Simulation summary

Crystal & Symmetry & System & Functional & Remark & Result \\
\hline
the gas-phase reaction CH3F → CH3 + F & - & - & r²SCAN+rVV10//PBE0-D3(BJ) & not checked against measurements & 298 K enthalpy of reaction 445.0 kJ/mol \\
the reaction cyclo[CH2CH2CH2CHCHCH]* → chd* + H* on Si-terminated tetragonal WSi2(112) & - & chd: 1,3-cyclohexadiene & harmonic transition-state theory on rev-vdW-DF2 & this method missed its lab check on barriers; the barrier may be too low, as DFT didn't follow the whole path & log10(k$_{f}$/s⁻¹) at 200 °C 5.6; log10(k$_{f}$/s⁻¹) at 300 °C 6.8; log10(k$_{f}$/s⁻¹) at 400 °C 7.6; log10 of the reverse rate constant in s⁻¹ at 300 °C, per site at unit coverages 2.8 \\
polar orthorhombic (Pca21) Hf0.5Zr0.5O2 with Ga on 3.12% of the cation sites, Sc on 3.12% of the cation sites and compensating vacancies on 1.56% of the O sites & - & stress-free, one quasi-random Hf15Zr15GaScO63 cell, uniform polarization reversal with oxygen crossing the cation planes, through Pbcm & r²SCAN+rVV10 & this method missed its lab check; real films switch at far lower fields & ideal coercive field from the steepest point of the switching energy profile, forward 15.1 MV/cm; intrinsic switching field from the maximum slope of the energy path, backward 15.3 MV/cm \\
reduced-density amorphous InGaZnO$_{4}$ (ρ = 5.24 g cm⁻³) & - & In atom (neighbours O at 2.12, 2.13, 2.20, 2.22, 2.24 and 2.40 Å; nearest metal Zn at 3.06 Å; 4.86 Å from the defect) at an O vacancy (charge +1; the missing O was bonded to 2 In and 1 Zn; nearest metals In at 2.0 Å, In at 2.0 Å, Zn at 2.2 Å, Zn at 3.1 Å and Ga at 3.1 Å) & LAK on r²SCAN geometries & not checked against measurements; a learned potential made the glass; the isotropic part lacks core polarization; this form is never the stable one in HSE06 & isotropic hyperfine interaction with the indium-115 nucleus 91.0 MHz; ¹¹⁵In A-tensor principal value (smallest by absolute value) 89.0 MHz; principal hyperfine parameter A$_{ii}$ of ¹¹⁵In (second largest in magnitude) 89.0 MHz; ¹¹⁵In hyperfine coupling tensor principal component (largest in magnitude) 94.0 MHz \\
vapor-phase ligand metathesis of IrF$_{6}$ with Si$_{2}$H$_{6}$ giving IrHF$_{5}$ and SiH$_{3}$SiH$_{2}$F & - & - & ωB97X-D3(BJ) & - & length of the new iridium–hydrogen bond in the first reaction product 1.59 Å; Mayer bond order of the first product's new iridium–hydrogen bond 0.88; Hirshfeld atomic charge of iridium in product 1 0.77 e; length of the newly formed Si–F bond in the second product 1.61 Å; Mayer bond index for the Si-F bond formed in the second product 1.06; q(Si) (Hirshfeld, reaction site, second product) 0.33 e \\
3C-carborundum & F$\bar{4}$3m & palladium-for-silicon substitution, charge state +2 & HSE06 & from a small supercell, whose images affect the defect strongly & onsite force constant Φ$_{ii}$ of the palladium atom along any direction 16.6 eV/Å² \\
a-Al$_{2}$O$_{3}$ (7.2 OH/nm²) & - & inhibitor layer of imidazole (bound by imidazole → imidazole*), 1.11 nm² supercell, coverage of 0.9 molecules/nm² & transition-state theory on r²SCAN+rVV10 & this method missed its lab check on layers' densities and losses; one patch of a glass that a learned potential made; the slab has a lower form & base-10 logarithm of the rate constant for desorption of the intact molecule in s⁻¹ at 150 °C 0.3; base-10 logarithm of the rate constant for desorption of the intact molecule in s⁻¹ at 250 °C 3.6; base-10 logarithm of the rate constant for desorption of the intact molecule in s⁻¹ at 350 °C 5.8; base-10 logarithm of the rate constant for desorption of the intact molecule in s⁻¹ at 450 °C 7.3 \\
the gas-phase reaction SiH3N(CH3)2 → HN(CH3)2 + SiH2 & - & - & rev-vdW-DF2//PBE0-D3(BJ) & the same calculation in ωB97M-V missed its lab check on main-group barriers; the saddle lies below the separated products & ΔH‡_298 (single step) 239.9 kJ/mol \\
t-ZrO$_{2}$ (001) slab in vacuum (P42/nmc, 12 cation layers) & - & 3.6 x 3.6 x 5.2 Å reference cell for hkl, uncovered surfaces & r²SCAN on r²SCAN+rVV10 geometries & not checked against measurements & surface energy per unit area (mean of both faces) 1.38 J m-2; energy difference E − E$_{m}$ (m: bulk monoclinic P21/c phase) 265.5 meV per cation; bulk energy difference ΔE, parent phase minus monoclinic (P21/c) phase 79.8 meV per cation; magnitude of the vacuum-level step across the film 0.00 eV \\
Ir(111) (clean surface) & - & C atom (bonded to 3 H and Ga; C-Ga 2.00 Å) of intact adsorbed GaMe3, adsorbate coverage of 0.98 per nm² & r²SCAN ΔSCF on r²SCAN+rVV10 geometries & not checked against measurements; at best metastable, as a reacted form is lower & C 1s binding energy shift with respect to C bound to 3 H and one Ga in gaseous trimethylgallium after addition of the adsorbate-free substrate's work function -0.86 eV; initial-state part of the C 1s shift (relative to C bonded to 3 H and Ga in gaseous GaMe3, after adding the adsorbate-free surface's work function) 2.03 eV; final-state (screening) part of the C 1s shift (relative to C bonded to 3 H and Ga in gaseous GaMe3, after adding the adsorbate-free surface's work function) -2.89 eV \\
the reaction MoF3* → MoF2* + F* on Si-terminated Mo3Si(110) & - & - & RPBE//rev-vdW-DF2 & further bonds break past the saddle & activation barrier relative to the adsorbed reactant 0.00 eV \\
amorphous oxide of In and Ga in the atomic ratio 1:1 & - & O atom (bonded to 3 In and 1 Ga; 3.66 Å from the defect) at an O vacancy (charge +2; the missing O was bonded to 3 In; nearest metals In at 1.9 Å, In at 2.3 Å, In at 2.4 Å, In at 3.1 Å and Ga at 3.2 Å) & LAK on r²SCAN geometries & such values missed their lab check; a learned potential made the glass & oxygen-17 quadrupolar coupling C_Q 3.08 MHz \\
Ge(100)-(2×1) with the dangling bond of each dimer atom saturated by H & - & band of the N-C stretch of CH2 bonded to C and N (mixed with the N-C stretch of CH3 bonded to N; skeletal bend at Hf bonded to Ge and three N; one mode per cell) at the reacting site after the step Ge-H* + Hf(NEtMe)4 → Ge-Hf(NEtMe)3* + HNEtMe, simulation cell of 1.3 nm² & PBEsol & not checked against measurements; the product may have lower forms & absolute IR intensity A per cell (E-field perpendicular to the surface) 5.5 km/mol \\
a-SiO$_{2}$ (4.1 OH/nm²) & - & reaction O-H* + Mo(cht)(CO)3 → O-Mo(CO)3(cht·H)* (Mo(cht)(CO)3 = tricarbonyl(cycloheptatriene)molybdenum) at a full inhibitor layer of trimethoxy(propyl)silane (bound by Si(nPr)(OMe)3 + H* → SiC5H13O2* + CH4O; 2.8 per nm²), 1.45 nm² surface unit cell, gas-phase pressure of 10 Pa & transition-state theory on r²SCAN+rVV10 & not checked against measurements; from a constrained structure, not a true saddle; one patch of a glass that a learned potential made; the final products' energy is unknown; the slab has a lower form; with estimated vibrations & lg(r$_{net}$ / s⁻¹) per site, competing pathways excluded, T = 150 °C -28.4; lg(r$_{net}$ / s⁻¹) per site, competing pathways excluded, T = 250 °C -23.3; lg(r$_{net}$ / s⁻¹) per site, competing pathways excluded, T = 350 °C -19.7 \\
gas-phase reaction In(iPr-fmd)3 + NH3 → In(NH2)(iPr-fmd)2 + HiPr-fmd & - & iPr-fmd: N,N'-diisopropylformamidinato & transition-state theory on ωB97M(2)//PBE0-D3(BJ) & not checked against measurements; the saddle lies below the separated products; the barrier from the reactants' complex may be much higher & log10 of the pseudo-first-order rate coefficient (s⁻¹) at 200 °C under 100 Pa of the co-reactant 2.2; log10 of the pseudo-first-order rate coefficient (s⁻¹) at 300 °C under 100 Pa of the co-reactant 2.4; log10 of the pseudo-first-order rate coefficient (s⁻¹) at 400 °C under 100 Pa of the co-reactant 2.6 \\
V$_{8}$N & P4$_{2}$/mnm & r2SCAN-relaxed structure & PBEsol & - & Fermi velocity averaged over the Fermi surface 2.73 ×10⁵ m/s \\
alpha-quartz germanium(IV) oxide & P3$_{1}$21 & oxygen vacancy, charge +1, spin 1/2, about C1 symmetry, nucleus: Ge with 3 O at 1.76 to 1.77 Å, with the most spin & PBEsol on HSE06 geometries & this charge is never the stable one & germanium-73 quadrupole coupling constant (QCC) -8.28 MHz; site spin magnetisation (Voronoi-cell integration) 0.558 electrons \\
a 3-atom Cu cluster on bare AlN(10-10) & - & unreacted with the surface & PBEsol & the same calculation in r2SCAN+rVV10 missed its lab check; the heaped form may be barely stable, or a saddle & energy of the heaped or upright form less the flat-lying form 1.14 eV \\
V_O at the 180° (100) domain wall in orthorhombic Pca2_1 Hf$_{0.5}$Zr$_{0.5}$O$_{2}$ & - & with the tetragonal pattern reversed and the polar layers in register, cations ordered in planes that alternate along c, charge +2, defect at (0.25, 0.75, 0.25) of the non-polar parent's cell, 3-fold O site, one defect per 51 Å² of wall, wall moving with oxygen crossing the cation plane & PBEsol on r²SCAN+rVV10 geometries & not checked against measurements; the wall slides freely from some places; the top may be too high, as the path runs back on itself; a well on the path isn't counted; uncorrected for its images' field, which can attract the wall & maximum cumulative energy rise as the domain wall passes the defect, easier direction 1.160 eV; overall energy barrier for the domain wall to pass the defect, harder direction 1.235 eV \\
polar orthorhombic (space group No. 29) HfO$_{2}$ with Al on 6.25% of cation sites, compensating V_O on 1.56% and uncompensated V_O on 1.56% of O sites & - & fully relaxed, single Hf$_{30}$Al$_{2}$O$_{62}$ SQS & HSE06 & not checked against measurements & bulk modulus (Voigt–Reuss–Hill average) 198 GPa; shear modulus (Voigt–Reuss–Hill average) 97 GPa \\
bare Ru(0001) slab & - & reaction Hf(OtBu)4 → Hf(OtBu)3* + OtBu* (Hf(OtBu)4 = tetrakis(tert-butoxo)hafnium) at a full inhibitor layer of pyridine (bound by pyridine → pyridine*; 2.5 per nm²), supercell area of 1.57 nm² & optB88-vdW//r²SCAN+rVV10 & not checked against measurements; the inhibitors move aside, over an unknown barrier & transition-state energy referenced to the reactants at infinite separation 0.98 eV; surface reaction barrier starting from the adsorbed state 2.38 eV; change in transition-state energy due to the inhibitor (inhibited − uninhibited, most favorable site on each) 2.91 eV; E(adsorbed products) − E(separated reactants) 0.22 eV \\
gaseous tBuI & - & name: tert-butyl iodide & ωB97M-V//ωB97X-D3(BJ) & - & I 5p character of the added electron's orbital in the dissociated anion 93 %; C 2p character of the added electron's orbital in the dissociated anion 4 %; r.m.s. radius of the captured electron's orbital in the anion after dissociation 1.9 Å \\
Heusler LiRhGa$_{2}$ & - & r2SCAN-relaxed structure & PBEsol + Boltzmann transport with a constant relaxation time & the same calculation in r2SCAN missed its lab check on Hall coefficients for a constant mean free path & ordinary low-field Hall coefficient R$_{H}$ at 295 K (negative for electrons) 0.978 ×10⁻¹⁰ m³/C \\
2H-tungsten(IV) selenide & - & cerium-for-tungsten substitution, chemical potentials referenced to the elemental phases & r²SCAN+rVV10 with HSE06 band edges & not checked against measurements & E$_{form}$ (E$_{F}$ at midgap) -0.46 eV; most stable charge state with the Fermi level at midgap -1 e \\